Computed values

BiSr₅As₂ (I4/mcm), neutral vacancy on the As sublattice, periodic cell with 32 atoms; PBEsol; DOS within ~0.4 eV of EF: 0.386 states/eV per atom
Co₄CaAs₂ (P4₂/mnm); PBEsol; DOS within ~0.4 eV of EF: 1.005 states/eV per atom; DOS spin polarization near EF: -1.47 %; modulus of rigidity (Hill average): 87.31 GPa; E_VRH: 222.7 GPa; elastic stiffness constant C11: 233.6 GPa; elastic stiffness constant C12: 123.3 GPa
Ir₃Ta₂Mg₂ (R3̄m), neutral Ta-on-Mg antisite defect, periodic cell with 28 atoms; HSE06; DOS within ~0.4 eV of EF: 0.214 states/eV per atom
AlHf₃N (Cmcm); LDA; DOS within ~0.4 eV of EF: 0.535 states/eV per atom
D022 Pd₃V; HSE06; DOS within ~0.4 eV of EF: 0.376 states/eV per atom; DOS spin polarization near EF: 10.98 %; maximum site-projected spin moment: 1.225 μB
SnGe₂ (Cmcm); HSE06; DOS within ~0.4 eV of EF: 0.127 states/eV per atom
pentatitanium trisilicide (I4/mcm), neutral B interstitial defect, periodic cell with 32 atoms; HSE06; DOS within ~0.4 eV of EF: 0.684 states/eV per atom
Nb₃Ta₅C₈ (R3̄m), O-on-C substitution (site 1 of 4), 4.17% O doping; MS0; DOS within ~0.4 eV of EF: 0.314 states/eV per atom
SnRhLu (P31m); PBEsol; DOS within ~0.4 eV of EF: 0.550 states/eV per atom
In₃AgPdIrY₃ (P3), neutral Ir self-interstitial, periodic cell with 27 atoms; OFR2; DOS within ~0.4 eV of EF: 0.533 states/eV per atom
B1 indium phosphide, Ge-on-P substitution, sublattice concentration 1/16; PBEsol; DOS within ~0.4 eV of EF: 0.488 states/eV per atom
tantalum triselenide (P2₁/m), Au-on-Ta substitution (site 1 of 2), sublattice concentration 1/12; rVV10; DOS within ~0.4 eV of EF: 0.289 states/eV per atom